1. AlBr3, ultrathin sheet, lattice fixed to that of IrBr3: GGA-PBEsol lowest optical phonon at the zone centre (negative if imaginary) 66.27 cm⁻¹
2. orthorhombic TiSi (space group Cmmm), uniaxially strained by -1.2% along [001]: GGA-PBEsol density of states within about 0.2 eV of the Fermi level 0.571 states/eV per atom, mean Fermi velocity 4.574 10⁵ m/s, energy relative to the unstrained cell 1.234 meV/atom, uniaxial stress, positive in tension -2.182 GPa
3. orthorhombic SrTiO3 (space group Amm2): GW (G0W0 from PBE) calculated band gap 3.41 eV; vs observed: SrTiO3 (Pm-3m): band gap = 3.2 eV (bulk)
4. monoclinic CaMnO2 (space group C2/m), (001) in-plane biaxial strain of -1.6%: GGA-PBE lattice constant a 5.614 Å, lattice constant b 3.249 Å, lattice constant c 5.682 Å, density 4.317 g/cm³, mean distance to the nearest neighbour 2.278 Å, shortest distance from Mn to its first shell of neighbours 2.256 Å
5. trigonal Cu3In5Al (space group P3m1): MACE-MPA-0 (machine-learned potential) lowest optical phonon at the zone centre (negative if imaginary) 40.62 cm⁻¹
6. monoclinic YScGa2O6 (space group P21/c), (001) in-plane biaxial strain of -1%: SevenNet-0 (machine-learned potential) volume 12.0 Å³/atom
7. CsCl-type CsBr (space group Pm-3m), at 2 GPa: SCAN (remark: doubtful) hole mass (harmonic mean over directions) 1.026 m_e
8. cubic perovskite LaAlO3, uniaxially strained by -1.5% along [110]: PBE+D3 (remark: doubtful) hole mass (harmonic mean over directions) 0.910 m_e
9. trigonal MgPbZnS3 (space group P3m1): GGA-PBEsol density 5.607 g/cm³, mean distance to the nearest neighbour 2.627 Å, lattice constant a 3.766 Å, lattice constant c 9.479 Å, mean distance from the Pb site to its 6 nearest neighbours 2.910 Å
10. orthorhombic WSnS4 (space group Cmmm): rSCAN (remark: doubtful: it includes the strain energy of another functional's geometry) formation energy -0.33 eV/atom
11. monoclinic Pb6S3SeTe2 (space group C2/m), (100) in-plane biaxial strain of -1%: GGA-PBE volume 29.8 Å³/atom
12. monoclinic Ag2CuSn (space group P21/m), (001) in-plane biaxial strain of +1.2%: DFT-LDA (remark: doubtful: the k-mesh, or the interpolation on it, may be too coarse) density of states within about 0.2 eV of the Fermi level 0.265 states/eV per atom